According to r2SCAN+rVV10, BaAcTe4 (P4mm) has a theoretical density of 6.83 g/cm3, a ΔE vs. competing phases of 43 meV/atom, a cohesive energy E_c of 4.20 eV/atom and a DOS at the Fermi level of 0.53 per eV per atom.

According to r2SCAN+D4, Y3Rh (Pnma) has a theoretical density of 5.69 g/cm3, a ΔE vs. competing phases of -6 meV/atom and a DOS at the Fermi level of 0.89 per eV per atom.

At the DFT-r2SCAN level, Cs2OsO4F2 (Cmc21) shows a theoretical density of 5.24 g/cm3, a ΔE vs. competing phases of -73 meV/atom and a cohesive energy E_c of 4.42 eV/atom.

At the r2SCAN+rVV10 level, Na3YF6 (Fm-3m) shows a theoretical density of 2.86 g/cm3, a ΔE vs. competing phases of 248 meV/atom and a cohesive energy E_c of 4.68 eV/atom.

At the r2SCAN+rVV10 level, MgHgO2 (R-3m) shows a theoretical density of 8.12 g/cm3, a ΔE vs. competing phases of 1 meV/atom and a cohesive energy E_c of 3.80 eV/atom.

At the r2SCAN+rVV10 level, MoO2(TeO3) (P21) shows a theoretical density of 5.15 g/cm3, a ΔE vs. competing phases of 23 meV/atom and a cohesive energy E_c of 4.91 eV/atom.

At the r2SCAN+rVV10 level, La3Ir2HgC2 (Pmmm) shows a theoretical density of 9.93 g/cm3, a ΔE vs. competing phases of -31 meV/atom, a cohesive energy E_c of 6.12 eV/atom and a DOS at the Fermi level of 0.39 per eV per atom.

According to DFT-PBEsol, YTcSi (P4/nmm) has a theoretical density of 6.14 g/cm3 and a DOS at the Fermi level of 0.73 per eV per atom.